Calculated properties

Calculations on GeTiO4 [Cmmm] with DFT-PBE yield an electron effective mass m* of 0.50 m₀.
Calculations on Ga2TeSe [P-6m2] (-2% uniaxial strain along [1-100]) with PBE+D3(BJ) (remark: doubtful: the gap is so narrow that the bands may be inverted) yield an electron effective mass m* of 0.07 m₀.
With DFT-PBEsol, we obtain for InCuCs2Cl6 [#164] an electron effective mass m* of 0.65 m₀.
Measurements on unstrained SiC (6H, P63mc) find an electron mass of 0.69 m_e. With GFN1-xTB (tight binding), we obtain for 6H-SiC [P63mc] (+4.5% biaxial strain in the (0001) plane) an electron effective mass m* of 0.63 m₀.
With DFT-PBEsol, we obtain for ordered Sn0.5Ge0.5S0.5Se0.5 [#6] (-2% isotropic strain within the (001) plane) an electron effective mass m* of 0.21 m₀.
Calculations on ordered Hf0.75Zr0.25S1.25Se0.75 [#8] (-1% isotropic strain within the (100) plane) with r2SCAN+D3(BJ) yield an electron effective mass m* of 0.54 m₀.
With DFT-PBE, we obtain for Al4N3F3 [#5] (+2% isotropic strain within the (001) plane) an electron effective mass m* of 0.33 m₀.
Calculations on ordered Sn0.8Si0.2Se2 [#164] with optB88-vdW (remark: doubtful: the gap is so narrow that the bands may be inverted) yield an electron effective mass m* of 0.35 m₀.
Calculations on Nb4Na2O11 [#12] with DFT-PBEsol (remark: doubtful) yield an electron effective mass m* of 1.41 m₀.
Calculations on ordered MoSe1.5Te0.5 [#44] (+3% isotropic strain within the (010) plane) with rev-vdW-DF2 yield an electron effective mass m* of 0.68 m₀.
Calculations on Ba2ZrTiO6 [P4/mmm] (+0.75% shear strain between [001] and [100]) with DFT-PBE yield an electron effective mass m* of 0.58 m₀.
With DFT-PBEsol, we obtain for HfSc2BaO6 [#123] an electron effective mass m* of 0.56 m₀.